Computed values

Crystal, Space group, System, Method, net spin magnetic moment per cell [μ_B], Largest on-site spin moment [μ_B]
BaMnO3, "R3m, #160", "neutral Va_Mn (site 3 of 3), 30-atom supercell", r2SCAN, 5, 2.558
AlSb, -, "W_Al, 1-in-27 replacement", r²SCAN+D3(BJ), 1, 0.784